DFT results

## methylated amorphous SiO2 (a model of SiOCH), with 2.8 Si-CH3 and 1.4 OH per nm², trichloro(propyl)silane adsorbed, 1.45 nm² cell, gas at 10 Pa
transition-state theory on ωB97M-V//r²SCAN+rVV10 results
remark: not checked against measurements; one patch of a glass that a learned potential made; the slab may have a lower form
lg θ_eq for molecular adsorption at 250 °C, with no reactions considered: -7.4

## a-Si3N4 surface bearing 4.3 NH2 groups and 4.3 NH groups per nm², (cyclopentadienyl)tris(dimethylamido)hafnium adsorbed on a full inhibitor layer of trichloro(propyl)silane (bound by Si(nPr)Cl3 + H* → SiC3H7Cl2* + HCl; 2.6 per nm²), less one molecule per cell,, supercell area 1.16 nm², p_gas = 10 Pa
transition-state theory on ωB97M-V//r²SCAN+rVV10 results
remark: not checked against measurements; one patch of a glass that a learned potential made; the slab has a lower form; with estimated vibrations
lg θ_eq for molecular adsorption at 250 °C, with no reactions considered: -8.1

## bare Ru(0001), (1-ethyl-1,4-cyclohexadiene)(ethylbenzene)ruthenium adsorbed on a full inhibitor layer of aniline (bound by aniline → C6H6N* + ½ H2; 1.9 per nm²), less one molecule per cell,, 1.57 nm² cell, gas at 10 Pa
transition-state theory on optB88-vdW//r²SCAN+rVV10 results
remark: not checked against measurements; with estimated vibrations
lg θ_eq for molecular adsorption at 250 °C, with no reactions considered: 0.0

## bare W(110), tetrakis(dimethylamido)hafnium adsorbed on a full inhibitor layer of trimethoxy(phenyl)silane (bound by SiPh(OMe)3 → SiC9H13O3* + ½ H2; 1.3 per nm²), 1.48 nm² cell, gas at 10 Pa
transition-state theory on rev-vdW-DF2//r²SCAN+rVV10 results
remark: not checked against measurements; with estimated vibrations
lg θ_eq for molecular adsorption at 250 °C, with no reactions considered: -7.1

## non-crystalline Al2O3 with 7.2 surface OH groups per square nanometer, HfCl4 adsorbed, supercell area 1.11 nm², p_gas = 10 Pa
transition-state theory on r²SCAN+rVV10 results
remark: not checked against measurements; includes a surface proton's move; one patch of a glass that a learned potential made; the slab has a lower form
lg θ_eq for molecular adsorption at 250 °C, with no reactions considered: 0.0